Compound & Symmetry & Method & Magnetic moment [μB per atom] \\
\hline
FeCoPd2 & Cmmm & PBE & 1.40 \\
monoclinic CsNiSn$_3$O$_8$ (cesium nickel tin oxide) & Cm & r2SCAN & 0.08 \\